| formula | space group | theory | lowest optical phonon frequency at Γ (imaginary shown as negative) [1/cm] | average lattice thermal conductivity at 300 K [W/(m K)] | directionally averaged lattice thermal conductivity at 300 K without isotope scattering [W/(m K)] |
|---|---|---|---|---|---|
| In2PSb | Pmn21 | r2SCAN meta-GGA | 29.81 | 11.44 | 11.48 |